| Formula | Symmetry | Case | Theory | Remark | Net spin on the atom (in its Voronoi cell) [electrons] |
|---|---|---|---|---|---|
| diamond cubic Si | Fd-3m | interstitial Ta, charge +2, spin 3/2, about Td symmetry, nucleus: Si with 4 Si at 2.34 to 2.36 Å, 4.83 Å from the atom with the most spin, mean of 4 alike | r2SCAN on HSE06 geometries | sensitive to the k-mesh | 0.028 |